r2SCAN meta-GGA gives SrTa4O11 (space group P6322) a bulk modulus of 188 GPa.
r2SCAN meta-GGA predicts that Ba4Pd2Cu (space group No. 8) has a computed band gap of 0.0 eV.
r2SCAN meta-GGA gives LaPdGeN (space group P4/nmm) (remark: metallic, and in good metals electrons carry most of the heat) an electronic thermal conductivity by Wiedemann Franz at 300 K of 17 W/(m K), a bulk over shear modulus of 2.53, a longitudinal sound speed of 4.99 km/s, a transverse sound speed of 2.54 km/s, a mean sound speed of 2.85 km/s, a Debye temperature of 326 K and a minimum lattice thermal conductivity of 0.83 W/(m K).
r2SCAN+rVV10 predicts that CsZnNpSe3 (space group No. 63) has a mean electron effective mass of 0.55 electron masses.